Calculations on amorphous Al0.53B0.4Si0.07O1.535 with r2SCAN+rVV10 (remark: a learned potential made the glass; this method failed its lab check; its conductivities tend to be low) yield an Allen-Feldman thermal conductivity at 600 K of 1.18 W/mK.
Calculations on amorphous Ta0.62Al0.27Ba0.11O2.065 with r2SCAN+rVV10 (remark: a learned potential made the glass; this method failed its lab check; its conductivities tend to be low) yield an Allen-Feldman thermal conductivity at 100 K of 0.321 W/mK, an Allen-Feldman thermal conductivity at 150 K of 0.432 W/mK, an Allen-Feldman thermal conductivity at 200 K of 0.513 W/mK, an Allen-Feldman thermal conductivity at 250 K of 0.573 W/mK, an Allen-Feldman thermal conductivity at 400 K of 0.679 W/mK and an Allen-Feldman thermal conductivity at 500 K of 0.715 W/mK.
With r2SCAN+rVV10, we obtain for amorphous La0.53Ti0.35Y0.12O1.675 (remark: a learned potential made the glass; this method failed its lab check; its conductivities tend to be low) an Allen-Feldman thermal conductivity at 600 K of 0.889 W/mK.
With r2SCAN+rVV10, we obtain for amorphous Ga28Si20Ge8Se44 (remark: a learned potential made the glass; this method failed its lab check; its conductivities tend to be low) an Allen-Feldman thermal conductivity at 100 K of 0.208 W/mK, an Allen-Feldman thermal conductivity at 150 K of 0.228 W/mK, an Allen-Feldman thermal conductivity at 200 K of 0.237 W/mK, an Allen-Feldman thermal conductivity at 250 K of 0.242 W/mK, an Allen-Feldman thermal conductivity at 400 K of 0.247 W/mK and an Allen-Feldman thermal conductivity at 500 K of 0.249 W/mK.